DFT results

Formula, Space group, Theory, Result
MgRuAs, #189, r2SCAN, interband contribution to ε2 at 0.5 eV 62; interband contribution to ε2 at 0.75 eV 23; interband contribution to ε2 at 1 eV 19; interband contribution to ε2 at 1.25 eV 23; interband contribution to ε2 at 1.5 eV 21; interband contribution to ε2 at 2 eV 16
Nb2CrFe, Fm-3m, r2SCAN, interband contribution to ε2 at 3 eV 23; interband contribution to ε2 at 5 eV 16